r²SCAN with HSE06 band edges gives F vacancy in hexagonal RbMgF3 in P63/mmc (site 6h at 0.52 0.04 0.25) (remark: further charges may be stable) a zero phonon line (hole capture at charge 0) of 7.20 eV, a relaxation energy (hole capture at charge 0) of 1.65 eV, a mean phonon energy (hole capture at charge 0) of 48 meV, a lower bound on the Huang Rhys factor (hole capture at charge 0) of 34.2, a classical barrier to nonradiative capture (hole capture at charge 0) of 4.68 eV and an emission peak if radiative (hole capture at charge 0) of 5.55 eV.
r²SCAN+rVV10 with HSE06 band edges gives a Sb(Te) center in Bi2WO10Te2 in C2/c (Δμ at the growth limit of lowest defect ΔH_f) a formation energy with Fermi level in mid gap of 0.92 eV.
r²SCAN gives Ag9GaS6 in P1 a calculated least direct gap of 0.38 eV.
r²SCAN with HSE06 band edges predicts that a La(Ca) center in TiCaSiO5 in C2/c (Δμ at the growth limit of lowest defect ΔH_f) (remark: further charges may be stable) has a formation energy with Fermi level in mid gap of -1.66 eV.
r²SCAN with HSE06 band edges predicts that a V(O) center in YBa2HO3 in P4/nmm (2c site (0.25, 0.25, 0.92), most favorable growth conditions for this defect) has a formation energy with Fermi level at valence band top (charge +2) of -5.95 eV, a formation energy with Fermi level at valence band top (charge +1) of -3.05 eV, a formation energy with Fermi level at valence band top (charge 0) of 0.52 eV, a formation energy with Fermi level at valence band top (charge -1) of 4.91 eV and a formation energy with Fermi level at valence band top (charge -2) of 9.41 eV.
r²SCAN+rVV10 gives the (011) surface plane of SnSrBa2O in Imma (outermost layer a half layer of O, subsurface 2 Ba) an outer atoms move out from slab middle (O) of -0.58 Å.
r²SCAN gives the (111) surface plane of B20 RuGe (outermost layer Ru, subsurface 3 Ge) a work function of 4.6 eV.
r²SCAN with HSE06 band edges predicts that a H(i) center in Au2BaP4 in Fddd (Δμ at the growth limit of lowest defect ΔH_f) (remark: further charges may be stable) has a formation energy with Fermi level in mid gap of 1.10 eV.
r²SCAN gives Si(Al)-Si(Al) in w-AlN (remark: at or just beyond a band edge in HSE06) a transition level above valence band (0/-2) of 5.13 eV.
r²SCAN predicts that palladium diffusing interstitially in diamond-cubic Ge (neutral charge state) has a migration barrier (in all three dimensions) of 0.07 eV.
DD-RSH-CAM predicts that Zr on Sr's site in Sr7Zr(BO3)6 in R-3 (site 3a at 0 0 0) (remark: further charges may be stable) has a transition level above valence band (+2/+1) of 6.38 eV, a transition level below conduction band (+2/+1) of 1.69 eV, a transition level above valence band (+1/0) of 7.00 eV and a transition level below conduction band (+1/0) of 1.07 eV.
r²SCAN gives the (110) surface plane of SnBa in Cmcm (outermost layer Ba, subsurface Sn) an outer atoms move out from slab middle (Ba) of -0.21 Å.